Simulation summary

With r2SCAN+rVV10, we obtain for GaEt3 adsorbed on α-quartz SiO2(0001) with 9.7 geminal silanols per nm² (coverage 0.70 per nm², intact) a net QTAIM charge of the adsorbate of -0.01 e and an E<sub>vac</sub>(after adsorption) − E<sub>vac</sub>(before adsorption) of 0.05 eV. With LAK on r2SCAN geometries, we obtain for a Ga atom (bonded to 5 O; to 4 O without the defect; 2.84 Å from the defect) at an O vacancy (charge +2; the missing O was bonded to 1 In, 1 Ga and 1 Zn; nearest metals In at 2.2 Å, Zn at 2.2 Å, Ga at 2.8 Å, Zn at 3.1 Å and In at 3.5 Å) in low-density amorphous InGaZnO<sub>4</sub> (5.24 g/cm³) (remark: such values missed their lab check; a learned potential made the glass; includes a lasting rearrangement of the glass) a quadrupole interaction constant C_Q of the ⁷¹Ga nucleus of -20.7 MHz.